Crystal; Symmetry; Method; Result
AuCuZnAl; F-43m; DFT (r2SCAN); "density 10.24 g/cm³; mean distance to the nearest neighbour 2.648 Å; lattice constant a 6.116 Å; mean distance from the Au site to its 8 nearest neighbours 2.648 Å"
SrBa3Ra2Se6; Cm, #8; hybrid DFT (HSE06); "density 5.388 g/cm³; mean distance to the nearest neighbour 3.281 Å; lattice constant a 24.41 Å; lattice constant b 4.693 Å; lattice constant c 8.132 Å; β of the conventional cell 109.4 °"
Zn2CdHgSe4; I-42m; DFT (r2SCAN); "density 6.118 g/cm³; mean distance to the nearest neighbour 2.517 Å; lattice constant a 5.869 Å; lattice constant c 11.97 Å; mean distance from Zn to its 4 nearest neighbours 2.472 Å"
CdLiKSe2; P3m1, #156; DFT (r2SCAN); "density 3.995 g/cm³; mean distance to the nearest neighbour 2.759 Å; lattice constant a 4.379 Å; lattice constant c 7.920 Å; mean distance from the Se site to its 4 nearest neighbours 2.688 Å"